Computed values

We ran LC-ωPBE on Al4SbAs3 (space group P-43m) (remark: doubtful: it includes the strain energy of another functional's geometry) and found that its ΔH_mix relative to AlAs (F-43m) and AlSb (F-43m) is 32.64 meV atom⁻¹.